{"formula": "ordered Hf0.5Zr0.5O2", "sg": "No. 65", "case": "ε_[001] = +2%, uniaxial", "xc": "HSE06@PBE", "theoretical band gap [eV]": 5.56}
{"formula": "ordered NbW0.5Mo0.5S4", "sg": "No. 25", "case": "ε_biax = +1% in the (010) plane", "xc": "GFN1-xTB (tight binding)", "remark": "doubtful: it relaxed to a cell whose proportions differ from the given one's by over 8%", "density of states within about 0.4 eV of the Fermi level [states/eV per atom]": 0.511, "energy relative to the unstrained cell [meV/atom]": 2.123, "mean in-plane stress, positive in tension [GPa]": 1.789}
{"formula": "AgYO2", "sg": "No. 194", "case": "ε_biax = +2.4% in the (0001) plane", "xc": "DFT-PBE", "theoretical band gap [eV]": 2.57}
{"formula": "Ga2AlAs3", "sg": "Imm2", "case": "+3% uniaxial strain along [010], other dimensions held", "xc": "B3LYP", "theoretical smallest direct gap [eV]": 1.717}
{"formula": "cubic perovskite NbSrO3", "case": "ε_[110] = -0.5%, uniaxial", "xc": "DFT-PBE", "remark": "without LO-TO splitting", "highest zone-center phonon [cm⁻¹]": 585}
{"formula": "AlGaZn3O6", "sg": "No. 160", "case": "+3% [0001] uniaxial strain, lateral dimensions fixed", "xc": "DFT-PBEsol", "hole mass (harmonic mean over directions) [m_e]": 1.032, "energy relative to the unstrained cell [meV/atom]": 8.372, "uniaxial stress, positive in tension [GPa]": 8.418}
{"formula": "ordered Hg0.75Zn0.25Se0.5Te0.25S0.25", "sg": "No. 6", "case": "ε_biax = -1% in the (001) plane", "xc": "Stillinger-Weber (force field)", "volume [Å³ per atom]": 26.8}
{"formula": "InAu", "sg": "No. 8", "xc": "PBE+D3(BJ)", "remark": "doubtful: it includes the strain energy of another functional's geometry", "formation energy [eV per atom]": -0.05, "experiment": "InAu (phase not stated): formation enthalpy = -10.8 kcal/mol (298.15 K)"}
{"formula": "2H beta-GaSe", "case": "ε_biax = -0.8% in the (0001) plane", "xc": "vdW-DF-cx", "lowest optical phonon at the zone centre (negative if imaginary) [cm⁻¹]": 10.88}
{"formula": "VTiC2", "sg": "No. 166", "xc": "PET-OMat-S (machine-learned potential)", "volume [Å³ per atom]": 9.6}
{"formula": "MnNb2P", "sg": "No. 82", "xc": "DFT-PBE", "volume [Å³ per atom]": 14.8}
{"formula": "VNaKF6", "sg": "No. 216", "xc": "MACE-MPA-0 (machine-learned potential)", "shear modulus (Hill average) [GPa]": 14.61, "Young's modulus (Hill average) [GPa]": 37.04, "elastic constant C11 [GPa]": 51.47, "elastic constant C12 [GPa]": 14.21, "elastic constant C44 [GPa]": 12.40, "Poisson's ratio (Hill average)": 0.268}